With r²SCAN, we obtain for BaSnV2O8 (C2/m) (remark: has imaginary modes) a most imaginary phonon frequency of -37 cm-1, a highest phonon frequency of 993 cm-1 and a highest longitudinal phonon frequency at gamma of 993 cm-1.